Computed values

ScNi8 (space group I4/mmm) was studied in r²SCAN, where its net moment equals 0.45 μB per atom.
Fe2GaMoN (space group P4/mmm) was studied in r²SCAN, where its net moment equals 0.81 μB per atom.
Al2Hf3Nb (space group P-3m1) was studied in r²SCAN, where its net moment equals 0.00 μB per atom.
Within r²SCAN, CdF12Ir2 (space group C2/c) is found to have a net moment of 0.00 μB per atom.
Ba3IrSr2 (space group C2/c) was studied in r2SCAN+rVV10, where its net moment equals 0.04 μB per atom.
BiCoO6Ru (space group P312) was studied in r2SCAN+U, where its net moment equals 0.23 μB per atom.
NiPd5Zn4 (space group P4/mmm) was studied in r²SCAN, where its net moment equals 0.00 μB per atom.
Within r2SCAN+rVV10, Bi3Ca2La3 (space group P6_3/mcm) is found to have a net moment of 0.21 μB per atom.
Within r²SCAN, CoGdSi3 (space group I4mm) is found to have a net moment of 0.00 μB per atom.
Within r²SCAN, Fe6MnSi (space group Cmmm) is found to have a net moment of 1.24 μB per atom.
PtTe2V (space group P2_1/c) was studied in r2SCAN+rVV10, where its net moment equals 0.00 μB per atom.
CoNbNiRh (space group Pmmm) was studied in r²SCAN, where its net moment equals 0.21 μB per atom.
Within r²SCAN, Sc(O2)(PO4) (space group P21/c) is found to have a net moment of 0.00 μB per atom.
Within r2SCAN+U+rVV10, Cu3F2O6Se2 (space group C2/m) is found to have a net moment of 0.00 μB per atom.
Within r²SCAN, CrTi4Zn3 (space group P4/mmm) is found to have a net moment of 0.00 μB per atom.
MnO24P6Ti3V2 (space group R3) was studied in r2SCAN+U, where its net moment equals 0.03 μB per atom.
Within r2SCAN+rVV10, TlIn2NpI6 (space group R3) is found to have a net moment of 0.40 μB per atom.
EuPdP (space group P63/mmc) was studied in r²SCAN, where its net moment equals 2.22 μB per atom.
Within r²SCAN, CrGa2V2 (space group C2/m) is found to have a net moment of 0.00 μB per atom.
Within r²SCAN, VPdPt (space group Cmcm) is found to have a net moment of 0.00 μB per atom.
CoPd3Ge4 (space group Pm) was studied in r²SCAN, where its net moment equals 0.00 μB per atom.
Within r²SCAN, CrTi2Se4 (space group C2/m) is found to have a net moment of 0.86 μB per atom.
Mn4S8Zn (space group R-3m) was studied in r²SCAN, where its net moment equals 0.34 μB per atom.
Within r2SCAN+rVV10, F13Sb2 (space group P-1) is found to have a net moment of 0.07 μB per atom.